Calculated properties

Within PBE, Ta3Os (Pm-3n) is found to have an energy of formation of -0.33 eV per atom.
Within r2SCAN, Mg2Cr5S7 (Cm) is found to have an energy of formation of -1.05 eV per atom.
tetragonal MnCoSi4 (#123) was studied in r2SCAN, where its energy of formation equals -0.25 eV per atom.
orthorhombic CuVF8 (#65) was studied in r²SCAN+U, where its energy of formation equals -2.18 eV per atom.